DFT results

As measured, Ti (P63/mmc) has a mean surface energy of 1.7 J/m².
Task: estimate the CHGNet 0.3.0 (machine-learned potential) result for the (10-10) surface of hexagonal close-packed titanium (5.0 Å thin film).
Answer: specific surface energy 0.60 J/m²

Q: What does PBE give for the (100) surface of W3Ge2Si4 [C2/m] (4.0 Å film)?
A: The DOS within ~0.2 eV of E_F is 1.066 states/eV per atom.